First-principles data

formula & system & method & remark & reaction energy of the conversion [eV] \\
\hline
bare amorphous Al2O3 & reaction Al* + SiF4(g) → [1 Si in Al's place, with 1 F adsorbed]* + AlF3(g) at a top Al atom (originally bonded to 3 O), 1.11 nm² cell & rev-vdW-DF2//r2SCAN+rVV10 & not checked against measurements; one patch of a glass that a learned potential made & -0.45 \\
bare NiO(100) & reaction Ni* + TaCl5(g) → [1 Ta in Ni's place, with 3 Cl adsorbed]* + NiCl2(g) at a top Ni atom (originally bonded to 5 O), 1.38 nm² cell & r2SCAN+rVV10 & not checked against measurements & -2.05 \\
MgO(100) at zero adsorbate coverage & reaction Mg* + In(CH3)3(g) → [1 In in Mg's place, with 1 CH3 adsorbed]* + Mg(CH3)2(g) at a top Mg atom (originally bonded to 5 O), 1.41 nm² cell & rev-vdW-DF2//r2SCAN+rVV10 & not checked against measurements & 2.24 \\
bare bixbyite Y2O3(111) surface & reaction Y* + SiCl4(g) → [1 Si in Y's place, with 1 Cl adsorbed]* + YCl3(g) at a top Y atom (originally bonded to 5 O), 1.94 nm² cell & r2SCAN+rVV10 & not checked against measurements & -1.90 \\
bare rutile SnO2(110) & reaction Sn* + 2 BF3(g) → [2 B in Sn's place, with 2 F adsorbed]* + SnF4(g) at a top Sn atom (originally bonded to 5 O), 1.29 nm² cell & HSE06-D3(BJ)//r2SCAN+rVV10 & not checked against measurements; sensitive to the slab's thickness; the new atom lies far from the old one's site & 1.30 \\
clean rutile TiO2(110) surface & reaction Ti* + SiCl4(g) → [1 Si in Ti's place]* + TiCl4(g) at a top Ti atom (originally bonded to 5 O), 1.15 nm² cell & rev-vdW-DF2//r2SCAN+rVV10 & not checked against measurements; sensitive to the slab's thickness & -0.30 \\
bare monoclinic ZrO2(-111) & reaction Zr* + 2 Ga(CH3)3(g) → [2 Ga in Zr's place, with 2 CH3 adsorbed]* + Zr(CH3)4(g) at a top Zr atom (originally bonded to 6 O), 1.33 nm² cell & RPBE//r2SCAN+rVV10 & not checked against measurements & 4.14 \\
ZnO(10-10) (wurtzite, P6_3mc, bare surface) & reaction Zn* + Ga(CH3)3(g) → [1 Ga in Zn's place, with 1 CH3 adsorbed]* + Zn(CH3)2(g) at a top Zn atom (originally bonded to 3 O), 1.34 nm² cell & rev-vdW-DF2//r2SCAN+rVV10 & not checked against measurements & -1.12 \\
bare a-HfO2 slab & reaction Hf* + SiCl4(g) → [1 Si in Hf's place]* + HfCl4(g) at a top Hf atom (originally bonded to 5 O), 1.19 nm² cell & r2SCAN+rVV10 & not checked against measurements; one patch of a glass that a learned potential made & -0.12 \\
bare hexagonal La2O3(0001) & reaction La* + WF6(g) → [1 W in La's place, with 3 F adsorbed]* + LaF3(g) at a top La atom (originally bonded to 6 O), 1.20 nm² cell & r2SCAN+rVV10 & not checked against measurements & -3.74 \\
pristine β-Ga2O3(010) & reaction Ga* + BCl3(g) → [1 B in Ga's place]* + GaCl3(g) at a top Ga atom (originally bonded to 3 O), 1.37 nm² cell & RPBE//r2SCAN+rVV10 & not checked against measurements; the surface is metastable, as it has a lower form & -2.58 \\
bare bixbyite In2O3(111) & reaction In* + GeCl4(g) → [1 Ge in In's place, with 1 Cl adsorbed]* + InCl3(g) at a top In atom (originally bonded to 5 O), 1.78 nm² cell & rev-vdW-DF2//r2SCAN+rVV10 & not checked against measurements & -0.82 \\